- bare, unpassivated (111) Cu2O, Al atom (in CH3AlCl; bonded to C and Cl, and to 2 O of the surface) of reacted AlMe2Cl (split into CH3AlCl (on Cu and O) and CH3O (with O from the slab, with no bond to the surface)), coverage 0.81 per nm²: r2SCAN+rVV10 (remark: another termination may be more stable; the surface is metastable, as it has a lower form; other products may be lower) length of the Al–C bond 1.93 Å, length of the Al–Cl bond 2.30 Å, closest Al–O contact distance to the surface 1.77 Å, longest adsorbate–surface Al–O bond 1.79 Å, height h above the top non-H atom of the adsorbate-free slab 1.3 Å